Computed values

Formula  Space group  Case  Method  Remark  Result
isolated Ir⁰–Au⁰ atom pair  -  lowest unrestricted SCF solution located  scalar-relativistic Hartree-Fock  unlike r2SCAN's  number of spin-up minus spin-down electrons with the atoms 1.3 Å apart 4; number of spin-up minus spin-down electrons with the atoms 1.4 Å apart 4; number of spin-up minus spin-down electrons with the atoms 1.8 Å apart 4; number of spin-up minus spin-down electrons with the atoms 2 Å apart 4
low-density amorphous SiO<sub>2</sub> network  -  reaction Si-O + HF → Si-F + H-O of one molecule with one Si-O bond, average of 3 typical bonds  r²SCAN on r²SCAN+rVV10 geometries  barely checked against measurements; the glass is a bond-switching model; probably about 0.2 eV too low, to judge by coupled cluster on molecules; at some sites the attacked bond doesn't fully break  barrier height ΔE‡ relative to the infinitely separated molecule and glass 1.04 eV; reaction barrier measured from the molecule's most stable state beside the bond 1.24 eV
InGaZnO<sub>4</sub> in the amorphous phase  -  Zn atom (bonded to 4 O; 3.94 Å from the defect) at an O vacancy (charge +2; the missing O was bonded to 1 Ga and 2 Zn; nearest metals Zn at 2.3 Å, Zn at 3.0 Å, Ga at 3.4 Å, Zn at 3.5 Å and Ga at 3.6 Å)  LAK on r²SCAN geometries  such values missed their lab check; a learned potential made the glass; includes a lasting rearrangement of the glass; the sign means little, as η is near 1  electric quadrupole interaction constant C_Q(⁶⁷Zn) 24.6 MHz
gaseous hydrogen fluoride (HF)  -  F atom (bonded to H), in the isolated-molecule limit  r²SCAN on r²SCAN+rVV10 geometries  -  ground-state partial charge on F from Bader analysis -1.00 e; Bader charge of F with the core hole (hole charge included) 0.00 e
monoclinic HfO<sub>2</sub>  -  N–N defect pair (N<sub>O</sub>–N<sub>O</sub>), charge +2, spin 1, on the O site with 3 Hf at a mean 2.08 Å and the O site with 3 Hf at a mean 2.08 Å, about C1 symmetry, nucleus: Hf with 6 O at 2.03 to 2.27 Å and 1 N at 2.33 Å, 3.11 Å from the atom with the most spin, mean of 2 alike  r²SCAN on HSE06 geometries  -  spin density integrated over the atom's Voronoi cell 0.039 electrons
CHNH<sub>2</sub>* → NH<sub>2</sub>* + CH* on Pt(111)  -  -  harmonic transition-state theory on r²SCAN+rVV10//rev-vdW-DF2  the same calculation in rev-vdW-DF2 missed its lab check on barriers  log10(k<sub>1</sub>/s⁻¹), forward step, T = 200 °C 0.3; log10(k<sub>1</sub>/s⁻¹), forward step, T = 300 °C 2.7; log10(k<sub>1</sub>/s⁻¹), forward step, T = 400 °C 4.4; log10 k<sub>b</sub> (s⁻¹ per site, unit coverages) at 300 °C 0.5
Ge dangling bond backed by two Ge atoms and one Si atom near the interface of SiO<sub>2</sub> on Si<sub>0.25</sub>Ge<sub>0.75</sub>(001) at its own lattice constant  -  0.5 Å into the Si0.25Ge0.75 from interface 2, total charge 0, reaction: Ge• + H2O → Ge-OH + H  LC-ωPBE  one path at one site in one model; the released atom ends up bonded, not free; not checked against measurements  barrier for the forward reaction 1.68 eV; reverse activation energy 1.07 eV; reaction energy ΔE<sub>r</sub> (E<sub>FS</sub> − E<sub>IS</sub>) 0.61 eV
corundum-type Ga<sub>2</sub>O<sub>3</sub>  -  Si dopant on a Ga site (Si<sub>Ga</sub>), q = +1, defect density 1×10²⁰ cm⁻³, RTA at 300 K, without phonon-carrier scattering  r²SCAN + T-matrix and Boltzmann transport  this method missed its lab check on dopants that give free carriers; the defect's scattering is probably a little low  phonon frequency at 50% cumulative lattice thermal conductivity 2.5 THz; MFP at the 50% point of the phonon thermal conductivity accumulation function 68 nm
Si(100)-2×1 with the dangling bond of every dimer atom saturated by one H  -  etch step H2O2(g) → OH (on the site's neighbour Si) + OH (on the site's own Si), with the surface's Si-Si parted (the first reaction of H2O2 near the Si-O back bond of (*O)2(*SiH)SiH; O inserted in two of its back bonds), lateral cell size: 1.18 nm²  HSE06-D3(BJ)//r²SCAN+rVV10 with a ωB97M-V cluster correction  not checked against measurements  pre-reaction adsorption energy (negative = favorable) -0.28 eV; energy change on forming the product from the separated reactants -6.11 eV
decomposition of adsorbed Ta(NH<sub>2</sub>)I to adsorbed Ta(NH<sub>2</sub>) and adsorbed I on the nitrogen-terminated (10-11) face of ε-TaN  -  -  rev-vdW-DF2  this method missed its lab check  reaction barrier measured from the adsorbed reactant 0.13 eV
gaseous W(CO)2⁺  -  quartet, cation of: dicarbonyltungsten  ωB97X-D3(BJ)  a ground state's spin is unsure  stockholder (Hirshfeld) charge on W 0.76 e; Hirshfeld charge per carbonyl ligand 0.12 e; W Hirshfeld spin population 2.64; Hirshfeld spin population on each CO ligand 0.18
SF4 adsorbed on bare W(110)  -  coverage 0.88 per nm², intact  r²SCAN+rVV10  at best metastable, as a reacted form is lower in r2SCAN+rVV10  q<sub>ads</sub> (Bader, net) -0.06 e; adsorbate-induced work function change -0.89 eV
bare NiSi(010), in the setting Pnma, whose b is the shortest axis  -  I atom (in I2Si; bonded to Si, and to Ni of the surface; one of 2 alike) of reacted SiI4 (split into I2Si (on Ni and Si) and 2 × I (on Ni and Si)), coverage 0.89 per nm²  r²SCAN on r²SCAN+rVV10 geometries  the thin slab distorts; the surface is metastable, as it has a lower form; other products may be lower  ground-state partial charge on I from Bader analysis -0.39 e; Bader charge of I with the core hole (hole charge included) 0.02 e; Bader electrons gained by the adsorbate upon core-hole creation (overestimates the charge transfer) 0.82; full span of initial-state I 3d5/2 XPS shifts within the set of like atoms (highest − lowest) 0.06 eV
Pca2₁ ZrO<sub>2</sub> with 6.25% Si on the cation sites  -  (111) film, 0% biaxial strain, Zr<sub>30</sub>Si<sub>2</sub>O<sub>64</sub> SQS cell, homogeneous polarization switching with polar and spacer layers interchanged  HSE06 on r²SCAN+rVV10 geometries  -  calculated energy gap (at the transition state) 5.55 eV
alpha-Al<sub>2</sub>O<sub>3</sub>  -  Si dopant on an Al site (Si<sub>Al</sub>), charge -1, atom: O with 1 Si at 1.72 Å and 3 Al at 1.94 to 2.06 Å, 1.7 Å from the defect  PBEsol ΔSCF on r²SCAN geometries  such values missed their lab check  O 1s core-level shift relative to the perfect crystal 0.19 eV
wurtzite AlN with Y on 25% of the cation sites, with the dopants filling whole columns along c  -  stress-free, Al36Y12N48 cell  r²SCAN+rVV10  -  ε<sub>11</sub>^S (static, ⊥ c) 10.11; static k value along c at fixed strain 11.88
C in place of one Ti atom 4.2 Å below the TiN(100) surface  -  C displaced from the lattice site after relaxation  rev-vdW-DF2  run without spin, though it may be magnetic  vertical offset of C above the highest atoms of the clean substrate -4.82 Å; Δr(C) relative to the lattice site 0.90 Å; distance between C and the closest N atom 1.40 Å; Bader net atomic charge Q(C) 1.12 e; maximum host-atom displacement 0.40 Å
gas-phase reaction WO2(NEt2)2 → WO2(NEt2) + NEt2  -  -  a collision-limit estimate on CCSD(T)//PBE0-D3(BJ)  not checked against measurements  log10 of an upper bound on the high-pressure rate constant in s⁻¹ at 200 °C -20.2; log10 of an upper bound on the high-pressure rate constant in s⁻¹ at 300 °C -13.0; log10 of an upper bound on the high-pressure rate constant in s⁻¹ at 400 °C -8.0
Al  Fm-3m, No. 225  under uniaxial tension along [100], all other stress components relaxed  r²SCAN  past the first instability in r2SCAN  lateral strain in the [010] direction at 20% elongation -3.6 %; lateral strain in the [010] direction at 22.5% elongation -3.7 %; lateral strain in the [010] direction at 25% elongation -3.9 %; lateral strain in the [010] direction at 27.5% elongation -4.0 %; lateral strain in the [010] direction at 30% elongation -4.2 %; lateral strain in the [010] direction at 32.5% elongation -4.3 %
amorphous In-Ga-O with In:Ga = 1:1  -  O atom (bonded to 2 In and 1 Ga at 1.83 to 2.12 Å) (the higher in coupling of 2 such), quenched sample no. 4, free of defects  r²SCAN with semicore states  such values missed their lab check; a learned potential made the glass  C_Q(¹⁷O) 4.91 MHz
bixbyite In2O3  Ia-3  Mo on In's site, C2-symmetric In site, charge +3  r²SCAN  -  Mo off-centering distance d<sub>off</sub> 0.08 Å
the gas-phase reaction RuCpEt(CO)2 + H2O → RuEt(OH)(CO)2 + CpH  -  -  r²SCAN-D4//PBE0-D3(BJ)  not checked against measurements; the saddle lies below the separated products; the barrier from the reactants' complex may be much higher  one-step barrier height in enthalpy at 298 K with respect to the free reactants 104.6 kJ mol⁻¹
gaseous In(C5Me5)Me  -  name: methyl(pentamethylcyclopentadienyl)indium  ωB97X-D3(BJ)  -  shortest center-to-ligand In-C distance 2.228 Å; longest In–C distance from the central atom to a ligand 2.662 Å; C-In-C5Me5 angle 110 degrees
Al-terminated D022 Al3Ta(001) with a flat, clean surface  -  p(1×1) cell  r²SCAN  -  percentage change in the first interlayer spacing on relaxation -2.0 %
dissociation of adsorbed RuH(PF<sub>2</sub>)(PF<sub>3</sub>) into adsorbed Ru(PF<sub>2</sub>)(PF<sub>3</sub>) and H on Ru(0001)  -  -  RPBE//rev-vdW-DF2  -  reaction barrier measured from the adsorbed reactant 0.23 eV
gas-phase reaction [GaH2Et]2 → 2 GaH2Et  -  -  ωB97M(2)//PBE0-D3(BJ)  not checked against measurements  298 K dissociation enthalpy 105.8 kJ mol⁻¹
HfO2/SiO2 on Si(001)  -  O atom (bonded to 1 Si at 1.60 Å and 2 Hf at 2.09 to 2.23 Å; 0.1 Å into the amorphous HfO2 from the SiO2/HfO2 interface nearest the channel's lower face) in a stack  r²SCAN ΔSCF on HSE06 geometries  atoms' shifts narrowly missed their lab check; one small model of the interface; includes this model's interface dipole  O 1s core-electron binding-energy shift ΔE<sub>b</sub> against the interior average of the amorphous SiO<sub>2</sub> on the top face of the channel -0.53 eV
an extra Ni atom in organosilicate glass (SiCOH) with two methyl groups to three Si  -  charge +1, mean over cells  DD-PBE0 on r²SCAN geometries  not checked against measurements; the glass is a bond-switching model  effective migration barrier over 10 Å, measured from the lowest site 0.98 eV
Cu(C<sub>2</sub>H<sub>5</sub>) on Cu(111)  -  -  r²SCAN+rVV10//rev-vdW-DF2  the same calculation in rev-vdW-DF2 missed its lab check  E<sub>form</sub> (ref. Cu(s), CH<sub>4</sub>(g), H<sub>2</sub>(g)) 2.27 eV
clean (001) face of TiSi<sub>2</sub> in the C54 structure  -  surface Ti atom (bonded to 8 Si, and to O of the adsorbate; 0.1 Å above the adsorbate-free surface's top heavy atom; one of 2 alike) beside reacted MoO2Cl2 (split into ClMoO2 (on Si and Ti) and Cl (on Ti)), adsorbed at a surface density of 0.64 × 10¹⁴ per cm²  RPBE ΔSCF on r²SCAN+rVV10 geometries  its lab check passed, but had no case like this; the thin slab distorts; the surface is metastable, as it has a lower form; other products may be lower  Ti 2p3/2 binding energy shift relative to the substrate peak 0.79 eV
La/Gd co-doped ZrO<sub>2</sub> (3.12/3.12 cat.%, antipolar o-phase, Pbca) with 1.56% of its O sites vacant for charge balance  -  unstressed, disorder represented by a single Zr<sub>30</sub>LaGdO<sub>63</sub> quasirandom cell  LDA  not checked against measurements  energy relative to the polar orthorhombic Pca2_1 phase -11.1 meV per formula unit
zinc blende GaAs  F-43m, No. 216  B dopant on an As site (B<sub>As</sub>), charge 0, atom: Ga with 1 B at 2.09 Å and 3 As at 2.49 to 2.51 Å, 2.1 Å from the defect  PBEsol ΔSCF on r²SCAN geometries  such values missed their lab check, which had only other elements; one k-point can split like atoms by about 0.3 eV; less sure, as charge may have moved towards the hole  Ga 2p core-level shift relative to the perfect crystal -0.40 eV